## Hf5Pt4Sb (Pmmn), no spin
r2SCAN+rVV10 results
volume: 20 Å³ per atom

## 10^20.5 cm⁻³ Nb-doped MoS$_2$ from growth at 1100 °C and anion share 0.85
HSE06 defect energies with mass action results
log10 of the holes per cm³: 20.50
log10 of the solubility per cm³: 20.67
supersaturation: -0.122 eV